{"compound": "Y2Mn5B4", "space_group": "Fmmm, #69", "method": "r2SCAN meta-GGA", "mean interband ε″ (800–2500 nm)": 27}